| crystal | case | functional | remark | solution energy (taking up rock-salt SrO and giving off monoclinic ZrO2) [eV per Sr] |
|---|---|---|---|---|
| slab model of the monoclinic ZrO2 (111) surface (P21/c, free-standing, 6 cation layers) | 1 Zr of the second cation layer replaced by Sr, with 1 O vacancy, per 49 Å² cell, no adsorbates | one-shot HSE06 on r²SCAN+rVV10 orbitals and geometries | not checked against measurements; includes a lasting rearrangement of the host | 0.007 |